hydroxylated α-cristobalite SiO2(101) (single silanols, 4.9 OH/nm²), C atom (in C5H14InO; bonded to H, O and 2 C) of reacted InMe2(OiPr) (turned into C5H14InO (with H from the slab, on O)), at a coverage of 0.61/nm²; r2SCAN+rVV10 (remark: other products may be lower); d(C–H): 1.09 Å; d(C–O): 1.46 Å; C-C bond length (min): 1.51 Å; length of the longest carbon–carbon bond: 1.52 Å; vertical offset Δz from the highest non-H atom of the pre-adsorption surface: 2.3 Å